r2SCAN gives rhombohedral NaMn2Cr3S8 [R3m] an electron density-of-states effective mass of 0.75 m_0, an effective DOS Nc (T = 300 K) of 1.6e+19 cm^-3, an energy of the next same-spin conduction band above the lowest conduction band of 0.76 eV, an energy offset to the CBM of the other spin channel of 0.90 eV, a hole effective mass mh* of 0.75 m_0 and a hole DOS mass mdh of 0.60 m_0.
r²SCAN+rVV10 predicts that C4H11NO2S [Pmn21] has an electron density-of-states effective mass of 1.2 m_0, an effective DOS Nc (T = 300 K) of 3.3e+19 cm^-3, an energy separation between the two lowest conduction bands of 0.74 eV, a hole effective mass mh* of 1.7 m_0, a hole DOS mass mdh of 2.0 m_0 and a valence band effective density of states Nv at 300 K of 7.1e+19 cm^-3.
r²SCAN+rVV10 predicts that triclinic CuSO4·5H2O [P-1] has an electron density-of-states effective mass of 14 m_0, an effective DOS Nc (T = 300 K) of 1.3e+21 cm^-3, an energy of the next same-spin conduction band above the lowest conduction band of 0.11 eV, an energy offset to the CBM of the other spin channel of 3.08 eV, a hole effective mass mh* of 35 m_0 and a hole DOS mass mdh of 11 m_0.
r2SCAN predicts that trigonal TlPd2Se3 [P-3m1] has an electron density-of-states effective mass of 0.52 m_0, an effective DOS Nc (T = 300 K) of 9.4e+18 cm^-3, an energy separation between the two lowest conduction bands of 0.48 eV, a hole effective mass mh* of 0.40 m_0, a hole DOS mass mdh of 0.86 m_0 and a valence band effective density of states Nv at 300 K of 2e+19 cm^-3.
r²SCAN+U gives monoclinic Cs2Mn(AsO4)(CO3) [P21/m] an electron density-of-states effective mass of 12 m_0, an effective DOS Nc (T = 300 K) of 1.1e+21 cm^-3, an energy of the next same-spin conduction band above the lowest conduction band of 0.00 eV, a hole effective mass mh* of 11 m_0, a hole DOS mass mdh of 14 m_0 and a valence band effective density of states Nv at 300 K of 1.3e+21 cm^-3.
r2SCAN gives Na3MnIn3S8 [R-3m] an electron density-of-states effective mass of 3.4 m_0, an effective DOS Nc (T = 300 K) of 1.5e+20 cm^-3, an energy of the next same-spin conduction band above the lowest conduction band of 0.18 eV, a hole effective mass mh* of 1.1 m_0, a hole DOS mass mdh of 7.5 m_0 and a valence band effective density of states Nv at 300 K of 5.2e+20 cm^-3.
r²SCAN+rVV10 predicts that Rb2InP2S7 [C2/m] has an electron density-of-states effective mass of 1.8 m_0, an effective DOS Nc (T = 300 K) of 6.1e+19 cm^-3, an energy separation between the two lowest conduction bands of 0.39 eV, a hole effective mass mh* of 3.1 m_0, a hole DOS mass mdh of 5.0 m_0 and a valence band effective density of states Nv at 300 K of 2.8e+20 cm^-3.
r²SCAN+rVV10 predicts that orthorhombic Rb2RhSe2 [Immm] has an electron density-of-states effective mass of 2.5 m_0, an effective DOS Nc (T = 300 K) of 1e+20 cm^-3, an energy of the next same-spin conduction band above the lowest conduction band of 0.11 eV, a hole effective mass mh* of 2.7 m_0, a hole DOS mass mdh of 6.6 m_0 and a valence band effective density of states Nv at 300 K of 4.2e+20 cm^-3.
r²SCAN+rVV10 gives C16H18N4Na2O12V2 [P-1] an electron density-of-states effective mass of 2.9 m_0, an effective DOS Nc (T = 300 K) of 1.2e+20 cm^-3, an energy separation between the two lowest conduction bands of 0.41 eV, a hole effective mass mh* of 1.4 m_0, a hole DOS mass mdh of 5.8 m_0 and a valence band effective density of states Nv at 300 K of 3.5e+20 cm^-3.
r2SCAN gives triclinic Na2Cr2O7 [P-1] an electron density-of-states effective mass of 13 m_0, an effective DOS Nc (T = 300 K) of 1.2e+21 cm^-3, an energy separation between the two lowest conduction bands of 0.00 eV, a hole effective mass mh* of 15 m_0, a hole DOS mass mdh of 8.7 m_0 and a valence band effective density of states Nv at 300 K of 6.5e+20 cm^-3.
r²SCAN+U gives trigonal Rb3Cd2MnF9 [P-3m1] an electron density-of-states effective mass of 0.49 m_0, an effective DOS Nc (T = 300 K) of 8.6e+18 cm^-3, an energy of the next same-spin conduction band above the lowest conduction band of 1.73 eV, a hole effective mass mh* of 2.8 m_0, a hole DOS mass mdh of 4.2 m_0 and a valence band effective density of states Nv at 300 K of 2.2e+20 cm^-3.
r2SCAN gives monoclinic La2AlN3 [C2/c] an electron density-of-states effective mass of 1.8 m_0, an effective DOS Nc (T = 300 K) of 6e+19 cm^-3, an energy separation between the two lowest conduction bands of 0.00 eV, a hole effective mass mh* of 1.3 m_0, a hole DOS mass mdh of 3.0 m_0 and a valence band effective density of states Nv at 300 K of 1.3e+20 cm^-3.
r²SCAN+rVV10 predicts that NaAgHgCl4 [Imma] has an electron density-of-states effective mass of 0.35 m_0, an effective DOS Nc (T = 300 K) of 5.2e+18 cm^-3, an energy separation between the two lowest conduction bands of 0.61 eV, a hole effective mass mh* of 3.4 m_0, a hole DOS mass mdh of 9.1 m_0 and a valence band effective density of states Nv at 300 K of 6.9e+20 cm^-3.
r2SCAN gives trigonal Cs2ZrF6 [P-3m1] an electron density-of-states effective mass of 10 m_0, an effective DOS Nc (T = 300 K) of 8.5e+20 cm^-3, an energy separation between the two lowest conduction bands of 0.00 eV, a hole effective mass mh* of 29 m_0, a hole DOS mass mdh of 43 m_0 and a valence band effective density of states Nv at 300 K of 7.1e+21 cm^-3.
r2SCAN predicts that orthorhombic BaB2O4 [Pbcn] has an electron density-of-states effective mass of 0.55 m_0, an effective DOS Nc (T = 300 K) of 1e+19 cm^-3, an energy separation between the two lowest conduction bands of 0.57 eV, a hole effective mass mh* of 3.9 m_0, a hole DOS mass mdh of 8.3 m_0 and a valence band effective density of states Nv at 300 K of 6e+20 cm^-3.
r²SCAN+U gives orthorhombic MnVCl4 [Imma] an electron density-of-states effective mass of 4.3 m_0, an effective DOS Nc (T = 300 K) of 2.2e+20 cm^-3, an energy of the next same-spin conduction band above the lowest conduction band of 0.12 eV, a hole effective mass mh* of 14 m_0, a hole DOS mass mdh of 19 m_0 and a valence band effective density of states Nv at 300 K of 2.1e+21 cm^-3.
r2SCAN gives Ag2HgGeS4 [I-42m] an electron density-of-states effective mass of 0.12 m_0, an effective DOS Nc (T = 300 K) of 1.1e+18 cm^-3, an energy separation between the two lowest conduction bands of 2.43 eV, a hole effective mass mh* of 0.95 m_0, a hole DOS mass mdh of 1.9 m_0 and a valence band effective density of states Nv at 300 K of 6.8e+19 cm^-3.
r²SCAN+rVV10 predicts that trigonal CsYGeI6 [P312] has an electron density-of-states effective mass of 5.8 m_0, an effective DOS Nc (T = 300 K) of 3.5e+20 cm^-3, an energy separation between the two lowest conduction bands of 0.06 eV, a hole effective mass mh* of 13 m_0, a hole DOS mass mdh of 17 m_0 and a valence band effective density of states Nv at 300 K of 1.8e+21 cm^-3.
r²SCAN+rVV10 predicts that monoclinic C13H18BrNO [P21] has an electron density-of-states effective mass of 5.9 m_0, an effective DOS Nc (T = 300 K) of 3.6e+20 cm^-3, an energy separation between the two lowest conduction bands of 0.00 eV, a hole effective mass mh* of 41 m_0, a hole DOS mass mdh of 20 m_0 and a valence band effective density of states Nv at 300 K of 2.3e+21 cm^-3.
r2SCAN predicts that monoclinic LiPu(HF2)2F2 [P21/c] has an electron density-of-states effective mass of 14 m_0, an effective DOS Nc (T = 300 K) of 1.4e+21 cm^-3, an energy of the next same-spin conduction band above the lowest conduction band of 0.00 eV, an energy offset to the CBM of the other spin channel of 1.61 eV, a hole DOS mass mdh of 27 m_0 and a valence band effective density of states Nv at 300 K of 3.5e+21 cm^-3.
r²SCAN+rVV10 predicts that PtAuCl4 [P-1] has an electron density-of-states effective mass of 6.8 m_0, an effective DOS Nc (T = 300 K) of 4.4e+20 cm^-3, an energy of the next same-spin conduction band above the lowest conduction band of 0.97 eV, a hole effective mass mh* of 1.3 m_0, a hole DOS mass mdh of 3.8 m_0 and a valence band effective density of states Nv at 300 K of 1.8e+20 cm^-3.
r²SCAN+rVV10 predicts that monoclinic Ba2Ag2Te3 [C2/m] has an electron density-of-states effective mass of 0.66 m_0, an effective DOS Nc (T = 300 K) of 1.3e+19 cm^-3, an energy separation between the two lowest conduction bands of 0.30 eV, a hole effective mass mh* of 0.52 m_0, a hole DOS mass mdh of 0.85 m_0 and a valence band effective density of states Nv at 300 K of 2e+19 cm^-3.
r2SCAN gives monoclinic Na3In2GaO6 [C2/m] an electron density-of-states effective mass of 0.31 m_0, an effective DOS Nc (T = 300 K) of 4.3e+18 cm^-3, an energy separation between the two lowest conduction bands of 3.75 eV, a hole effective mass mh* of 3.3 m_0, a hole DOS mass mdh of 17 m_0 and a valence band effective density of states Nv at 300 K of 1.7e+21 cm^-3.
r2SCAN predicts that cubic Cs3(NH3)4H3 [I-43d] has an electron density-of-states effective mass of 2.5 m_0, an effective DOS Nc (T = 300 K) of 9.8e+19 cm^-3, an energy separation between the two lowest conduction bands of 0.04 eV, a hole effective mass mh* of 17 m_0, a hole DOS mass mdh of 20 m_0 and a valence band effective density of states Nv at 300 K of 2.2e+21 cm^-3.
r²SCAN+rVV10 gives monoclinic Rb3KTl2Cl6 [C2/m] an electron density-of-states effective mass of 0.64 m_0, an effective DOS Nc (T = 300 K) of 1.3e+19 cm^-3, an energy separation between the two lowest conduction bands of 0.90 eV, a hole effective mass mh* of 7.1 m_0, a hole DOS mass mdh of 10 m_0 and a valence band effective density of states Nv at 300 K of 8.2e+20 cm^-3.
r2SCAN predicts that orthorhombic SrTbCuSe3 [Cmcm] has an electron density-of-states effective mass of 0.69 m_0, an effective DOS Nc (T = 300 K) of 1.4e+19 cm^-3, an energy separation between the two lowest conduction bands of 0.38 eV, a hole effective mass mh* of 0.89 m_0, a hole DOS mass mdh of 1.2 m_0 and a valence band effective density of states Nv at 300 K of 3.2e+19 cm^-3.
r2SCAN gives monoclinic Na2AuF8 [C2/m] an electron density-of-states effective mass of 7.8 m_0, an effective DOS Nc (T = 300 K) of 5.5e+20 cm^-3, an energy of the next same-spin conduction band above the lowest conduction band of 0.12 eV, an energy offset to the CBM of the other spin channel of 0.00 eV, a hole DOS mass mdh of 15 m_0 and a valence band effective density of states Nv at 300 K of 1.4e+21 cm^-3.
r²SCAN+rVV10 gives ZnTlSb [Pnma] an electron density-of-states effective mass of 0.66 m_0, an effective DOS Nc (T = 300 K) of 1.3e+19 cm^-3, an energy separation between the two lowest conduction bands of 0.00 eV, a hole effective mass mh* of 0.29 m_0, a hole DOS mass mdh of 1.0 m_0 and a valence band effective density of states Nv at 300 K of 2.6e+19 cm^-3.
r²SCAN+U gives rhombohedral Fe3V2W(PO4)6 [R3] an electron density-of-states effective mass of 15 m_0, an effective DOS Nc (T = 300 K) of 1.5e+21 cm^-3, an energy of the next same-spin conduction band above the lowest conduction band of 0.00 eV, an energy offset to the CBM of the other spin channel of 0.19 eV, a hole DOS mass mdh of 20 m_0 and a valence band effective density of states Nv at 300 K of 2.2e+21 cm^-3.
r²SCAN+rVV10 predicts that monoclinic CsBePuSe3 [P21/m] has an electron density-of-states effective mass of 14 m_0, an effective DOS Nc (T = 300 K) of 1.3e+21 cm^-3, an energy of the next same-spin conduction band above the lowest conduction band of 0.00 eV, an energy offset to the CBM of the other spin channel of 1.08 eV, a hole effective mass mh* of 3.9 m_0 and a hole DOS mass mdh of 4.7 m_0.
r2SCAN gives monoclinic CsRb2PaO4 [C2/m] an electron density-of-states effective mass of 1.6 m_0, an effective DOS Nc (T = 300 K) of 5.2e+19 cm^-3, an energy separation between the two lowest conduction bands of 0.12 eV, a hole effective mass mh* of 4.1 m_0, a hole DOS mass mdh of 5.7 m_0 and a valence band effective density of states Nv at 300 K of 3.4e+20 cm^-3.
r²SCAN+U+rVV10 gives cubic Cs2AgFeBr6 [Fm-3m] an electron density-of-states effective mass of 1.6 m_0, an effective DOS Nc (T = 300 K) of 5.2e+19 cm^-3, an energy of the next same-spin conduction band above the lowest conduction band of 0.19 eV, a hole effective mass mh* of 0.58 m_0, a hole DOS mass mdh of 1.3 m_0 and a valence band effective density of states Nv at 300 K of 3.9e+19 cm^-3.